[vdW-DF-cx+U] La2ZnCrO6 in R-3, Ga substituting for Zn, 1 in 4: total spin magnetic moment of the cell = 8.999 μ_B, largest atomic spin magnetic moment = 2.801 μ_B
[r²SCAN+rVV10] trigonal ordered Ga0.5Al2.5N2P in P3m1, neutral V_N center (site 2 of 4), 36-atom cell (remark: doubtful): total spin magnetic moment of the cell = 0.463 μ_B, largest atomic spin magnetic moment = 0.020 μ_B
[SCAN+rVV10] tetragonal gadolinium molybdate, Mo-site vanadium (site 1 of 2), 1 in 6: total spin magnetic moment of the cell = 27 μ_B, largest atomic spin magnetic moment = 6.826 μ_B
[r²SCAN] tetragonal Cs2GeF2Cl4 in I4/mmm, Al_Ge center, 1 in 4 (remark: doubtful): total spin magnetic moment of the cell = 0.500 μ_B, largest atomic spin magnetic moment = 0.059 μ_B
[PBEsol] tetragonal V5Cs2O13 in I4mm, neutral v_O center (site 3 of 4), 40-atom cell (remark: doubtful: the moment doesn't fit the electron count, so bands are partly filled on this k-mesh): total spin magnetic moment of the cell = 3.398 μ_B, largest atomic spin magnetic moment = 1.106 μ_B
[HLE17] nickel(II) orthosilicate spinel, C_O center, 12.5% C: total spin magnetic moment of the cell = 5.99 μ_B, largest atomic spin magnetic moment = 1.609 μ_B
[rVV10] orthorhombic copper metasilicate in Pmma, Sc_Cu center, 12.5% Sc (remark: not the ground state): total spin magnetic moment of the cell = 6 μ_B, largest atomic spin magnetic moment = 0.634 μ_B
[HSE06] cubic manganese aluminum in Pm-3m, Sn_Mn center, 1 in 16 (remark: doubtful): total spin magnetic moment of the cell = 54.56 μ_B
[HSE06] orthorhombic Ga3NP2 in Imm2, neutral V_Ga center (next to 1 N), 30-atom cell: total spin magnetic moment of the cell = 1 μ_B, largest atomic spin magnetic moment = 0.285 μ_B
[WC] trigonal ordered Mg0.375Zn0.625S0.625Te0.375 in P3m1, Sb_Zn center (site 5 of 5), 1 in 15: total spin magnetic moment of the cell = 0.960 μ_B, largest atomic spin magnetic moment = 0.473 μ_B
[MGGAC] MgPbSSe in P2/m, neutral Pb-on-S antisite, 32-atom cell: total spin magnetic moment of the cell = 1.983 μ_B, largest atomic spin magnetic moment = 0.492 μ_B
[rVV10] rhombohedral Po2Bi2Se in R-3m, neutral V_Bi center, 35-atom cell (remark: doubtful: the moment doesn't fit the electron count, so bands are partly filled on this k-mesh): total spin magnetic moment of the cell = 0.513 μ_B, largest atomic spin magnetic moment = 0.079 μ_B
[HSE06] trigonal PtAgRbF6 in P312, neutral Ag_i center, 27-atom cell (remark: doubtful): total spin magnetic moment of the cell = 0.000 μ_B, largest atomic spin magnetic moment = 0.000 μ_B
[TASK] cubic SiC2N4 in Pn-3m, Be_Si center, 1 in 8: total spin magnetic moment of the cell = 2.001 μ_B, largest atomic spin magnetic moment = 0.210 μ_B
[r²SCAN] hexagonal La4NS3Cl3 in P63mc, C_N center, 1 in 4: total spin magnetic moment of the cell = 1 μ_B, largest atomic spin magnetic moment = 0.581 μ_B
[N12] chalcopyrite CuBS2, Zr_Cu center, 1 in 10 (remark: doubtful: the moment doesn't fit the electron count, so bands are partly filled on this k-mesh): total spin magnetic moment of the cell = 1.37 μ_B, largest atomic spin magnetic moment = 0.660 μ_B
[HSE06] trigonal NaCsPH in P3m1, Ge_P center, 11.1% Ge: total spin magnetic moment of the cell = 1 μ_B, largest atomic spin magnetic moment = 0.065 μ_B
[r²SCAN] tetragonal Ag2Pd9Cr in P4/mmm, Mo_Cr center, 1 in 4 (remark: not the ground state; doubtful): total spin magnetic moment of the cell = 9.317 μ_B
[TASK] monoclinic strontium tungstate in C2/c, Ti_Sr center, 1 in 4: total spin magnetic moment of the cell = 2 μ_B, largest atomic spin magnetic moment = 1.326 μ_B
[PBEsol+U] fergusonite-type calcium molybdate, Re_Mo center, 1 in 4: total spin magnetic moment of the cell = 1 μ_B, largest atomic spin magnetic moment = 0.629 μ_B
[r²SCAN] monoclinic nickel(II) tungstate in C2/m, Ga_Ni center (site 2 of 2), 1 in 4: total spin magnetic moment of the cell = 5 μ_B, largest atomic spin magnetic moment = 1.601 μ_B
[r²SCAN+rVV10] rhombohedral graphite (carbon) in R-3m, Li_C center, 1 in 64 (remark: doubtful: the cell's symmetry or starting geometry may have kept it from a lower structure): total spin magnetic moment of the cell = 3 μ_B, largest atomic spin magnetic moment = 0.377 μ_B
[PBEsol] magnesium aluminum oxide spinel in Fd-3m, Er_Mg center, 1 in 8 (remark: doubtful): total spin magnetic moment of the cell = 2.142 μ_B, largest atomic spin magnetic moment = 2.172 μ_B
[PBEsol] trigonal TiCdInCl6 in P312, neutral V_Cl center, 27-atom cell: total spin magnetic moment of the cell = 4 μ_B, largest atomic spin magnetic moment = 1.029 μ_B
[r²SCAN+D3(BJ)] K3Cu2O4 in Cmcm, neutral K vacancy (6-fold site), 36-atom cell: total spin magnetic moment of the cell = 3 μ_B, largest atomic spin magnetic moment = 0.586 μ_B
[r²SCAN] trigonal Al6PAs3Sb2 in P3m1, neutral V_Al center (site 5 of 6), 48-atom cell (remark: doubtful): total spin magnetic moment of the cell = 0.333 μ_B, largest atomic spin magnetic moment = 0.072 μ_B
[PBEsol] tetragonal MnScAsO in P4/nmm, Hf_Sc center, 1 in 8 (remark: doubtful): total spin magnetic moment of the cell = 12.02 μ_B
[PBEsol] rhombohedral AgSr2O2Br in R-3m, Pb_Ag center, 1 in 4 (remark: doubtful: the moment doesn't fit the electron count, so bands are partly filled on this k-mesh): total spin magnetic moment of the cell = 0.778 μ_B, largest atomic spin magnetic moment = 0.061 μ_B
[r²SCAN+rVV10] rhombohedral NbCaO3 in R3c, Fe_Ca center, 1 in 6 (remark: doubtful): total spin magnetic moment of the cell = 0.752 μ_B
[LDA] monoclinic ordered Sc0.375In0.125Al0.5N in Pm, neutral V_N center (site 2 of 8), 48-atom cell: total spin magnetic moment of the cell = 0.987 μ_B, largest atomic spin magnetic moment = 0.256 μ_B
[PBEsol] tetragonal AgBa8As5 in I-4, neutral Ag_As center (site 2 of 2), 28-atom cell (remark: doubtful: the moment doesn't fit the electron count, so bands are partly filled on this k-mesh): total spin magnetic moment of the cell = 1.768 μ_B, largest atomic spin magnetic moment = 0.115 μ_B
[PBEsol] double perovskite WNiCa2O6, Mn_Ni center, 1 in 4 (remark: doubtful: the moment doesn't fit the electron count, so bands are partly filled on this k-mesh): total spin magnetic moment of the cell = 10.14 μ_B, largest atomic spin magnetic moment = 3.688 μ_B